First-principles data

compound & system & theory & remark & shortest bond from adsorbate Si to surface Ni [Å] & shortest bond from adsorbate Si to surface Si [Å] & shortest bond from adsorbate H to surface Ni [Å] & longest Si-H bond length within the adsorbate [Å] & Si-Si bond length within the adsorbate [Å] \\
\hline
SiH$_{3}$SiH$_{2}$ adsorbate on delta-Ni$_{2}$Si(100) indexed with b < a < c, Ni termination, precovered with PF$_{3}$ at 2.9 nm⁻² & 1.05 nm² cell & rev-vdW-DF2 & the layer rearranges into a higher form than its reference, and a lower one may exist & 2.30 & 2.87 & 1.56 & 1.76 & 2.37 \\